Crystal & System & Functional & Remark & Result \\
\hline
Ge(111):H (1 H per top Ge) & etch step (*Ge)GeH2(OH) + HCl(g) → *GeH + GeH2Cl(OH)(g) (HCl breaking the last Ge-Ge back bond), 1.25 nm² supercell & HSE06-D3(BJ)//r²SCAN+rVV10 & r2SCAN+rVV10 missed its lab check on barriers & activation barrier (from the adsorbed state) 1.69 eV; transition-state energy (relative to the separated reactants) 1.26 eV; reverse barrier (from the adsorbed products) 1.62 eV \\
α-cristobalite SiO$_{2}$(101) surface with 4.9 single silanol groups/nm² & reaction O-Si(SiCl3)Cl2* + H2O2 → O-Si(SiCl3)Cl(OOH)* + HCl (co-reactant's ligand exchange; following O-H* + Si2Cl6 → O-Si(SiCl3)Cl2* + HCl; the grafted Si is bonded to one O of the surface; SiCl3 = trichlorosilyl), 1.63 nm² surface cell & r²SCAN+rVV10 & this method missed its lab check on barriers & activation barrier (from the adsorbed state) 0.83 eV; transition-state energy (relative to the separated reactants) 0.11 eV; reverse barrier (from the adsorbed products) 0.62 eV; overall barrier (largest rise from any state to a later one, desorption included) 0.83 eV \\
Si(100)-(2×1):H with one H per dimer atom & etch step F2(g) → F (on a further Si and a further Si) + F (on the site's neighbour Si), with the surface's Si-Si parted (the first reaction of F2 near the Si-Si back bond of (*Si)2(*SiH)SiH; biaxially strained by -2%), 1.14 nm² supercell & r²SCAN+rVV10 & this method missed its lab check on barriers; another bond may react more easily; no saddle was found & activation barrier (from the start of the path) 0.00 eV \\
β-Si$_{3}$N$_{4}$(0001) with NH$_{2}$ and NH coverages of 6.0 and 6.0 nm⁻² & etch step (*N)2Si(OH)2 + HF(g) → (*N)SiF(OH)2 + *NH (HF breaking the Si-N back bond; once the site has reacted with 1 H2O; the site also has a dative bond to *NH2), 1.50 nm² supercell & r²SCAN+rVV10 & this method missed its lab check on barriers; a higher saddle may lie on the way; a lower path may exist; includes the relief of any strain from the step before & activation barrier (from the adsorbed state) 1.23 eV; transition-state energy (relative to the separated reactants) 0.38 eV \\
hydroxylated m-HfO$_{2}$($\bar{1}$11) surface with 2.3 nm⁻² terminal OH, 2.3 nm⁻² bridging OH and 2.3 nm⁻² H$_{2}$O & reaction O-H* + Si2Cl6 → O-Si(SiCl3)Cl2* + HCl (first ligand exchange; SiCl3 = trichlorosilyl), 1.31 nm² surface cell & HSE06-D3(BJ)//r²SCAN+rVV10 & r2SCAN+rVV10 missed its lab check on barriers; other bonds change too; the saddle covers only part of the step & activation barrier (from an intermediate) 0.38 eV; transition-state energy (relative to the separated reactants) -0.62 eV; reverse barrier (from an intermediate) 1.15 eV; overall barrier (largest rise from any state to a later one, desorption included) 0.85 eV \\